{"compound": "Ba4SeTe3", "space_group": "Pmmm", "system": "-0.8% biaxial strain in the (001) plane", "method": "PBEsol", "computed VBM–CBM gap [eV]": 1.4}
{"compound": "Zr2RuGe", "space_group": "P21/m", "method": "HSE06", "E_f [eV/atom]": -0.8}
{"compound": "ScLuO2S", "space_group": "#99", "method": "rSCAN", "computed Eg (direct) [eV]": 3.450}
{"compound": "ordered Mg0.25Cd0.75O", "space_group": "#215", "system": "uniaxially strained by -1.5% along [110]", "method": "r2SCAN", "computed VBM–CBM gap [eV]": 0.8}
{"compound": "SnZrS2Se2", "space_group": "#164", "method": "r2SCAN+rVV10", "lowest Γ-point phonon frequency excluding acoustic modes (imaginary reported as negative) [cm⁻¹]": 26.62}
{"compound": "Sr2SiN2F2", "space_group": "P-3m1", "method": "PBEsol", "remark": "doubtful", "hole effective mass (harmonic mean over directions) [m_e]": 3.889}
{"compound": "SrCsH2F", "space_group": "#123", "system": "at 1 GPa", "method": "BEEF-vdW", "remark": "without LO-TO splitting", "highest optical phonon frequency at Γ [cm⁻¹]": 1023}
{"compound": "Hg3BeS2Se2", "space_group": "#42", "system": "-2% (001) biaxial strain", "method": "HSE06", "computed VBM–CBM gap [eV]": 1.0}
{"compound": "HfGeP", "space_group": "#129", "method": "vdW-DF-cx", "DOS near EF (about ±0.2 eV) [states/eV per atom]": 0.317}
{"compound": "GaAlIn4Sc6", "space_group": "#139", "method": "HSE06", "E_f [eV/atom]": -0.5}
{"compound": "Ag3CdPt6", "space_group": "#6", "system": "+1.5% (010) biaxial strain", "method": "HSE12s", "average volume per atom [Å³ per atom]": 16}
{"compound": "CdPb3Se2Te2", "space_group": "#160", "system": "with the lattice vectors of Hg3CdSe2Te2", "method": "r2SCAN", "remark": "without LO-TO splitting", "highest optical phonon frequency at Γ [cm⁻¹]": 174}
{"compound": "K2HSBr", "space_group": "#11", "method": "PBEsol", "E_f [eV/atom]": -1.2}
{"compound": "rhombohedral Se", "space_group": "#148", "system": "at 6 GPa", "method": "rVV10", "remark": "without LO-TO splitting", "highest optical phonon frequency at Γ [cm⁻¹]": 195, "expt.": "Se (trigonal selenium, P3121) at ambient pressure: highest zone-centre phonon = 237 cm⁻¹ (single crystal, A1, Raman)"}
{"compound": "InAuNi", "space_group": "#74", "system": "uniaxially strained by +1% along [010]", "method": "HSE06", "average volume per atom [Å³ per atom]": 18}
{"compound": "HfSiC2", "space_group": "Pmn21", "method": "BLYP", "remark": "doubtful: it includes the strain energy of another functional's geometry", "E_f [eV/atom]": -0.2}
{"compound": "YMoN3", "space_group": "Ama2", "method": "rev-vdW-DF2", "hole effective mass (harmonic mean over directions) [m_e]": 0.817}
{"compound": "ZnPdRhMg", "space_group": "#216", "method": "PBEsol", "c44 [GPa]": 91.01, "Voigt-Reuss-Hill Poisson ratio ν_VRH": 0.302, "longitudinal sound velocity vl (polycrystalline) [km s⁻¹]": 5.234, "S-wave velocity of the polycrystalline material [km s⁻¹]": 2.787, "elastic Debye temperature θD [K]": 384.1}
{"compound": "AlPd2Mg2", "space_group": "#71", "system": "uniaxially strained by +1% along [001]", "method": "PET-OMAD-S (machine-learned potential)", "average volume per atom [Å³ per atom]": 17}
{"compound": "SmAs2O4Br", "space_group": "P4/mmm", "method": "mBEEF", "magnetic moment per atom [μB/atom]": 0.6}
{"compound": "ordered Ga0.5Al0.5P", "space_group": "#115", "method": "LDA", "average volume per atom [Å³ per atom]": 20}
{"compound": "Zn2BeMgTe4", "space_group": "#160", "method": "PBEsol", "lowest Γ-point phonon frequency excluding acoustic modes (imaginary reported as negative) [cm⁻¹]": 31.59, "mean clamped-ion dielectric constant": 7.765, "long-wavelength refractive index n∞ averaged over polarisation directions": 2.787}
{"compound": "SnGeTi2O6", "space_group": "#6", "method": "rVV10", "hole effective mass (harmonic mean over directions) [m_e]": 2.514, "highest zone-center phonon frequency of the computed cell [cm⁻¹]": 763.9}
{"compound": "γ′-Co4N", "system": "+3% biaxial strain in (111), no Poisson relaxation", "method": "r2SCAN+SOC", "computed VBM–CBM gap [eV]": 0.0}
{"compound": "Ag4PtPd4", "space_group": "#139", "system": "uniaxially strained by +2% along [001]", "method": "PBEsol+DMFT", "long-time d-shell moment in the paramagnet (maximum over sites) [μB]": 0.037, "maximum equal-time d-shell moment [μB]": 0.643, "quasiparticle mass enhancement": 1.045}
{"compound": "AlAuLaSi2", "space_group": "#107", "method": "BLYP", "DOS near EF (about ±0.2 eV) [states/eV per atom]": 0.294}
{"compound": "A15 IrNb3", "system": "+1% biaxial strain in (001), no Poisson relaxation", "method": "MACE-MPA-0 (machine-learned potential)", "elastic strain energy [meV per atom]": 5.016, "half-trace of the in-plane stress tensor (compression negative) [GPa]": 4.518}
{"compound": "Hg3CdSe2Te2", "space_group": "#35", "method": "GAM", "average volume per atom [Å³ per atom]": 36}
{"compound": "TaAsP", "space_group": "#129", "method": "PBEsol", "DOS near EF (about ±0.2 eV) [states/eV per atom]": 0.365, "Drude plasma energy ħω_p averaged over directions [eV]": 5.030, "in-plane Drude plasma frequency [eV]": 5.610, "free-carrier plasma energy in the c direction [eV]": 3.601, "orientationally averaged ρλ figure of merit [10⁻¹⁶ Ω m²]": 12.95, "ab-plane ρ × λ [10⁻¹⁶ Ω m²]": 10.67}
{"compound": "HfTiV4Mn6", "space_group": "I4/mmm", "method": "PBEsol", "ΔE_mix vs. P4/mmm TiV2Mn3 and P4/mmm HfV2Mn3 [meV per atom]": 6.190, "Voigt-Reuss-Hill Poisson ratio ν_VRH": 0.303, "longitudinal sound velocity vl (polycrystalline) [km s⁻¹]": 6.497, "S-wave velocity of the polycrystalline material [km s⁻¹]": 3.450, "elastic Debye temperature θD [K]": 498.1}
{"compound": "ordered Ta0.5Nb0.5F4", "space_group": "#65", "method": "LDA", "B0 [GPa]": 75}
{"compound": "TaCrSr2O6", "space_group": "#87", "method": "HSE06", "remark": "not the ground state", "largest single-site spin moment (m_max) [μB]": 2.563}